DFT results

compound & symmetry & system & functional & result \\
\hline
Ga$_2$ZnCuBa & I$\bar{4}$m2 & - & r2SCAN & N(E) within ~0.2 eV of E$_F$ 0.592 states/eV per atom; unscreened plasma energy averaged over polarisation directions 4.747 eV; basal-plane Drude plasma energy ħω_p 4.684 eV; ħω_p,c 4.869 eV; direction-averaged ρλ 14.17 10⁻¹⁶ Ω m²; basal-plane ρλ 13.22 10⁻¹⁶ Ω m² \\
CuAsS & P$\bar{3}$m1 & at the lattice parameters of CuAsSe & LDA & N(E) within ~0.2 eV of E$_F$ 0.298 states/eV per atom \\
BiCu$_5$ & C2/m & - & r2SCAN & N(E) within ~0.2 eV of E$_F$ 0.276 states/eV per atom \\
WTiHfC$_2$ & R3m & - & r2SCAN & N(E) within ~0.2 eV of E$_F$ 0.258 states/eV per atom \\
Zr3Ti3Ge2As & P-62m & - & LDA & N(E) within ~0.2 eV of E$_F$ 0.396 states/eV per atom \\
Al$_2$Pt$_3$Mo & P4/mmm & at the lattice parameters of MoRu$_3$Al$_2$ & HSE06 & N(E) within ~0.2 eV of E$_F$ 0.358 states/eV per atom; spin polarisation near the Fermi level -1.73 %; highest spin moment of any atom 0.513 μB \\
MoTiGe$_2$Si$_2$ & Amm2 & - & HSE06 & N(E) within ~0.2 eV of E$_F$ 0.330 states/eV per atom \\
NbZrCGe & P$\bar{3}$m1 & - & PBEsol & N(E) within ~0.2 eV of E$_F$ 0.369 states/eV per atom; Voigt–Reuss–Hill shear modulus 104.3 GPa; VRH-averaged elastic modulus E 262.2 GPa; c$_{11}$ 289.8 GPa; c$_{12}$ 114.4 GPa; c$_{13}$ 130.2 GPa \\
Zn$_2$Si & Immm & - & PBEsol & N(E) within ~0.2 eV of E$_F$ 0.318 states/eV per atom; Voigt–Reuss–Hill shear modulus 14.67 GPa; VRH-averaged elastic modulus E 41.47 GPa; unscreened plasma energy averaged over polarisation directions 10.95 eV; direction-averaged ρλ 6.276 10⁻¹⁶ Ω m²; v$_t$ (polycrystal) 1.565 km/s \\
InNbTaC & P$\bar{6}$m2 & - & AM05 & N(E) within ~0.2 eV of E$_F$ 0.409 states/eV per atom \\
YAu2Al & Fm-3m & - & r2SCAN & N(E) within ~0.2 eV of E$_F$ 0.405 states/eV per atom \\
Ga$_2$ZnCoLa & I$\bar{4}$m2 & - & HSEsol & N(E) within ~0.2 eV of E$_F$ 0.365 states/eV per atom; spin polarisation near the Fermi level -7.46 %; highest spin moment of any atom 1.967 μB \\
MoInZn2 & P4/mmm & - & WC & N(E) within ~0.2 eV of E$_F$ 0.610 states/eV per atom \\
MnV$_3$Hf$_2$ & R$\bar{3}$m & - & optPBE-vdW & N(E) within ~0.2 eV of E$_F$ 1.300 states/eV per atom \\
Au$_2$Ti & I4/mmm & - & r2SCAN+rVV10 & N(E) within ~0.2 eV of E$_F$ 0.447 states/eV per atom; avg. Fermi velocity v$_F$ 3.297 10⁵ m/s; spin polarisation near the Fermi level 45.19 %; highest spin moment of any atom 0.449 μB \\
In$_3$BN$_2$As$_2$ & Cm & - & HSE06 & N(E) within ~0.2 eV of E$_F$ 0.051 states/eV per atom \\
Mo5Nb3 & P4/mmm & - & r2SCAN & N(E) within ~0.2 eV of E$_F$ 0.471 states/eV per atom \\
Ag$_2$LaGeSi & I4mm & biaxially strained by +2.4% in the (001) plane & PBEsol & N(E) within ~0.2 eV of E$_F$ 0.281 states/eV per atom; energy difference ΔE with respect to the unstrained lattice 10.12 meV atom⁻¹; direction-averaged in-plane stress σ$_{ip}$ (positive for tension) 3.206 GPa \\
Sc$_4$CNO$_2$ & I4/mmm & - & WC & N(E) within ~0.2 eV of E$_F$ 0.190 states/eV per atom \\
Cr6AlGe & Pm-3 & on the lattice of Mo6AlGe & HSE06 & N(E) within ~0.2 eV of E$_F$ 0.507 states/eV per atom \\
GaRu$_3$Sc$_2$ & Cmmm & - & r2SCAN+SOC & N(E) within ~0.2 eV of E$_F$ 0.838 states/eV per atom \\
SnZrSe$_4$ & C2/m & at the lattice parameters of ZrTiSe$_4$ & optB86b-vdW & N(E) within ~0.2 eV of E$_F$ 0.233 states/eV per atom \\
NbMoSi4 & C2/m & at 6 GPa & MS0 & N(E) within ~0.2 eV of E$_F$ 0.263 states/eV per atom \\
WHfN$_2$ & P$\bar{6}$m2 & - & optB88-vdW & N(E) within ~0.2 eV of E$_F$ 0.405 states/eV per atom; avg. Fermi velocity v$_F$ 5.988 10⁵ m/s \\